| Formula | Space group | System | measured | Theory | Remark | Result |
|---|---|---|---|---|---|---|
| rock salt MnS | - | phosphorus-for-sulfur substitution, 1/16 substitution | - | PBE | not the ground state | substitution energy 0.59 eV |
| Hg2AsI | R3m | two-dimensional structure, thickness of 3 layers | - | PBE+D3(BJ) | doubtful | CBM depth below vacuum 3.68 eV |
| CuBiOTe(100) surface | P4/nmm | 4.0 Å thick | - | r²SCAN | - | CBM depth below vacuum 3.67 eV |
| ordered WSe1.5Te0.5 | C2/m | two-dimensional structure, thickness of 2 layers | - | PBE+D3(BJ) | - | energy of cleavage 0.59 J/m^2 |
| ordered Mg0.5Cd0.5S(110) surface | P4/mmm | 15.9 Å thick | - | PBEsol | - | avg. NN distance rNN 2.611 Å; separation of the film's two opposite outermost atomic planes 13.60 Å; shortest interatomic distance 2.499 Å |
| Fe3Ni2 | Immm | (001) surface, 6.6 Å film | - | PBEsol | - | workfunction 4.60 eV |
| WGeSi(110) surface | I4mm | 6.9 Å thick | - | rev-vdW-DF2 | - | near-Fermi-level density of states (DOS, window half-width ≈ 0.2 eV) 0.621 states/eV per atom |
| lonsdaleite (C) | P63/mmc | (10-11) surface, 8.7 Å film, hydrogen-capped | - | PBE | - | nucleus-to-nucleus film thickness excluding hydrogen atoms 8.622 Å; minimum pair distance r_min (H atoms omitted) 1.528 Å |
| α-quartz GeO2 | P3121 | (0001) surface, 5.6 Å film | bulk GeO2 (hexagonal, quartz type, P3121): band gap = 6.6 eV | HSE06@PBE | - | calculated minimum direct band gap 4.012 eV |
| Ga2NP | P3m1 | neutral gallium-site vacancy (next to 4 N), supercell of 32 atoms | - | r²SCAN | doubtful: the moment doesn't fit the electron count, so bands are partly filled on this k-mesh | total magnetization of the cell 1.75 μ_B; maximum local spin moment 0.487 μ_B |
| HfNb2CN2(010) surface | Imm2 | 8.8 Å thick | - | PBEsol | - | avg. NN distance rNN 2.149 Å; separation of the film's two opposite outermost atomic planes 6.852 Å; shortest interatomic distance 2.087 Å |
| InGaO3 | R3c | - | - | PBE | - | total (electronic + ionic) dielectric constant 16.2 |